Computed values

We ran r²SCAN on the (110) chalcopyrite InAgSe₂ surface (t_film = 8.8 Å) and found that its VBM depth below vacuum is 5.90 eV.
When the lanthanum yttrium chloride LaYCl₆ [#174] is calculated with PET-OMat-S+D3(BJ) (machine-learned potential), the Debye temperature from elastic wave velocities is 265.2 K.